Fe3RhPd2 (Cmmm, no. 65)
functional: r2SCAN
maximum ρλ over the transport axes: 11.0 ×10⁻¹⁶ Ω m²
spin polarisation of the current: 42 %